First-principles data

At the BEEF-vdW on rev-vdW-DF2 geometries level, an ordered monolayer of the carboxylic acid C12H25NO2 (R-COOH → RCOO* + ½ H2, R = 11-aminoundecyl) on clean molybdenum (110) surface (areal density 3.58 nm⁻², 1-molecule supercell) (remark: not checked against measurements; a carboxylate has bent over, and binds through its carbon too) shows a reaction energy per molecule (from the uncoated surface and the gas, negative if favourable) of -2.57 eV.
According to optB88-vdW on rev-vdW-DF2 geometries, an ordered monolayer of the phosphonic acid C10H6F17O3P (R-PO(OH)2 → RPO3H* + ½ H2, R = 1H,1H,2H,2H-perfluorodecyl) on bare WC(0001), ending in W (areal density 3.42 nm⁻², 1-molecule supercell) (remark: not checked against measurements) has a reaction energy per molecule (from the uncoated surface and the gas, negative if favourable) of -3.95 eV.
At the r²SCAN+rVV10 on rev-vdW-DF2 geometries level, an ordered monolayer of the thiol C11H22S (R-SH → RS* + ½ H2, R = undec-10-enyl) on clean gold (111) surface (areal density 3.92 nm⁻², 2-molecule supercell) (remark: not checked against measurements; without the metal adatoms that real thiolates bind; without the herringbone reconstruction) shows a reaction energy per molecule (from the uncoated surface and the gas, negative if favourable) of -1.48 eV.
At the BEEF-vdW on rev-vdW-DF2 geometries level, an ordered monolayer of the thiol C18H38S (R-SH → RS* + ½ H2, R = octadecyl) on clean tantalum (110) surface (areal density 4.35 nm⁻², 1-molecule supercell) (remark: not checked against measurements) shows a reaction energy per molecule (from the uncoated surface and the gas, negative if favourable) of -3.74 eV and a work function of the uncoated surface of 5.01 eV.
According to r²SCAN+rVV10 on rev-vdW-DF2 geometries, an ordered monolayer of the thiol C18H38S (R-SH → RS* + H*, R = octadecyl, H* on a surface anion) on bare β-Ga2O3(010) (areal density 4.37 nm⁻², 3-molecule supercell) (remark: not checked against measurements; the uncoated surface has a lower, rebuilt form) has a reaction energy per molecule (from the uncoated surface and the gas, negative if favourable) of -3.53 eV.
At the r²SCAN+rVV10 on rev-vdW-DF2 geometries level, an ordered monolayer of the thiol C6H5F9S (R-SH → RS* + ½ H2, R = 1H,1H,2H,2H-perfluorohexyl) on bare Cu(100) (2.63 molecules per nm², 1 per cell) (remark: not checked against measurements; without the metal adatoms that real thiolates bind) shows a reaction energy per molecule (from the uncoated surface and the gas, negative if favourable) of -2.29 eV.
According to optB88-vdW on rev-vdW-DF2 geometries, an ordered monolayer of the phosphonic acid C6H7O3P (R-PO(OH)2 → RPO3H* + H*, R = phenyl, H* on a surface anion) on bare rutile GeO2(110) (areal density 3.74 nm⁻², 2-molecule supercell) (remark: not checked against measurements; sensitive to the slab's thickness; a proton has passed between the heads, so the equation gives their average form) has a reaction energy per molecule (from the uncoated surface and the gas, negative if favourable) of -3.09 eV.
At the optB88-vdW on rev-vdW-DF2 geometries level, an ordered monolayer of the alcohol C18H38O (R-OH → RO* + H*, R = octadecyl, H* on a surface anion) on bare rutile TiO2(110) (5.23 molecules per nm², 2 per cell) (remark: not checked against measurements; sensitive to the slab's thickness; not every molecule is bonded to the surface; protons moved, so the layer isn't quite the equation's product) shows a reaction energy per molecule (from the uncoated surface and the gas, negative if favourable) of -2.97 eV.
At the r²SCAN+rVV10 on rev-vdW-DF2 geometries level, an ordered monolayer of the thiol C12H26S (R-SH → RS* + ½ H2, R = dodecyl) on unmodified ZrN (100) surface (areal density 4.77 nm⁻², 1-molecule supercell) (remark: not checked against measurements) shows a reaction energy per molecule (from the uncoated surface and the gas, negative if favourable) of -2.97 eV and a work function of the uncoated surface of 2.28 eV.
According to optB88-vdW on rev-vdW-DF2 geometries, an ordered monolayer of the thiol C6H5F9S (R-SH → RS* + ½ H2, R = 1H,1H,2H,2H-perfluorohexyl) on bare Rh(111) (2.68 molecules per nm², 1 per cell) (remark: not checked against measurements) has a reaction energy per molecule (from the uncoated surface and the gas, negative if favourable) of -2.61 eV.
According to optB88-vdW on rev-vdW-DF2 geometries, an ordered monolayer of the thiol C8H18S (R-SH → RS* + H*, R = octyl, H* on a surface anion) on bare RuO2(110) (2.55 molecules per nm², 1 per cell) (remark: not checked against measurements; r2SCAN+rVV10's magnetism here may be an artefact; without spin, though the layer may be magnetic) has a reaction energy per molecule (from the uncoated surface and the gas, negative if favourable) of -3.21 eV.
According to r²SCAN+rVV10 on rev-vdW-DF2 geometries, an ordered monolayer of the phosphonic acid C11H23O3P (R-PO(OH)2 → RPO3H* + ½ H2, R = undec-10-enyl) on clean nickel (111) surface (areal density 3.85 nm⁻², 1-molecule supercell) (remark: not checked against measurements) has a reaction energy per molecule (from the uncoated surface and the gas, negative if favourable) of -2.63 eV and a work function of the uncoated surface of 5.00 eV.
At the r²SCAN+rVV10 on rev-vdW-DF2 geometries level, an ordered monolayer of the phosphonic acid C6H7O3P (R-PO(OH)2 → RPO3H* + H*, R = phenyl, H* on a surface anion) on bare tetragonal SrTiO3(001), TiO2-ended (areal density 4.95 nm⁻², 3-molecule supercell) (remark: not checked against measurements; not every molecule is bonded to the surface; protons moved, so the layer isn't quite the equation's product) shows a reaction energy per molecule (from the uncoated surface and the gas, negative if favourable) of -2.96 eV.
According to BEEF-vdW on rev-vdW-DF2 geometries, an ordered monolayer of the thiol C18H38S (R-SH → RS* + ½ H2, R = octadecyl) on clean rhenium (0001) surface (areal density 4.36 nm⁻², 2-molecule supercell) (remark: not checked against measurements) has a reaction energy per molecule (from the uncoated surface and the gas, negative if favourable) of -2.81 eV and a work function of the uncoated surface of 5.23 eV.
At the optB88-vdW on rev-vdW-DF2 geometries level, an ordered monolayer of the carboxylic acid C8H8O2 (R-COOH → RCOO* + ½ H2, R = benzyl) on clean ruthenium (0001) surface (areal density 4.54 nm⁻², 2-molecule supercell) (remark: not checked against measurements) shows a reaction energy per molecule (from the uncoated surface and the gas, negative if favourable) of -1.89 eV.
At the optB88-vdW on rev-vdW-DF2 geometries level, an ordered monolayer of C6H6O (R-OH → RO* + ½ H2, R = phenyl) on bare Ir(111) (5.24 molecules per nm², 2 per cell) (remark: not checked against measurements; a thicker slab probably binds a little more strongly) shows a reaction energy per molecule (from the uncoated surface and the gas, negative if favourable) of -0.34 eV.